Simulation summary

When N at the Σ9 (221)[1-10] symmetric tilt grain boundary in fcc Ir (one solute atom per 0.89 nm²) is calculated with DFT (r2SCAN) (remark: this method missed its lab check), the min E_seg vs. interstitial solute in bulk Ir (E_seg < 0: segregation favored) is -1.14 eV.